Simulation summary

Pca2_1 Hf0.5Zr0.5O2 (101) slab in vacuum (8 cation layers), polar axis c, Hf and Zr in alternate planes, with 1 × (O replaced by N on the positive face and O replaced by F on the negative face) per 37 Å² cell
functional: r2SCAN+rVV10
remark: not checked against measurements
polar displacement in the film's middle as a share of the bulk's (along the bulk's direction): 99 %
polar displacement of the cations relative to the anions in the film's middle (in-plane magnitude): 0.196 Å
polar displacement of the cations relative to the anions in the film's middle (toward the positive face): 0.208 Å

a free-standing (111) film of 8 cation layers cut from polar orthorhombic (Pca21) HfO2, polar axis c, with 4 × (O replaced by 2 F) on each face per 45 Å² cell
functional: r2SCAN+rVV10
remark: not checked against measurements
polar displacement in the film's middle as a share of the bulk's (along the bulk's direction): 77 %
polar displacement of the cations relative to the anions in the film's middle (in-plane magnitude): 0.225 Å
polar displacement of the cations relative to the anions in the film's middle (toward the positive face): 0.066 Å